Computed values

Crystal; Case; Functional; Computed band gap [eV]; lab value
anatase (titania); at a pressure of 2.5 GPa; DFT-PBE; 2.11; TiO2 (anatase, I41/amd) at ambient pressure: band gap 3.2 eV (bulk)